Calculated properties

formula & space group & case & functional & vacuum work function [eV] \\
\hline
NiScC$_{2}$ (100) surface & P4/nmm, #129 & 6.7 Å thick film & r2SCAN+rVV10 & 3.91 \\